Simulation summary

Formula	Symmetry	Method	Result
rhombohedral Ge$_2$NbO$_6$	R$\bar{3}$m, rhombohedral	DFT (r2SCAN)	density 5.19 g/cm³; energy above competing phases 305 meV/atom; cohesive energy 5.35 eV/atom; states at Fermi level 0.18 per eV per atom
monoclinic Cu$_4$PdAl$_5$O$_{10}$	C2/m, monoclinic	DFT (r2SCAN)	volume 10.0 Å³/atom
orthorhombic MgNiFeSnSe$_4$	Pmmn, orthorhombic	r2SCAN+rVV10	largest atomic moment 3.14 μB; magnetisation 0.00 T; size of the spin polarisation at Fermi level 0.00 %; lead of parallel spins over the best other order -187 meV per magnetic atom
monoclinic CoSiTe$_4$	P2/m, monoclinic	HSE06+D3	theoretical band gap 0.00 eV